CdGaON (Pca2₁), (010) surface plane by r2SCAN+rVV10 → valence band maximum below the vacuum level 5.06 eV